WCrP (#62) by DFT (r2SCAN) -> maximum local spin magnetic moment μ_spin within a sphere 1.59 μB, energy of the lowest competing magnetic order relative to the lowest altermagnetic order -18 meV per magnetic atom
Cr₃CAs (#63) by DFT (r2SCAN) -> B_0 111 GPa